DFT results

Sb2TaVO8 (space group Cm) was studied in HSE06 (remark: doubtful: it includes the strain energy of another functional's geometry), where its alloy formation enthalpy from the Cmc21 parent compounds SbVO4 and SbTaO4 equals 19.74 meV per atom.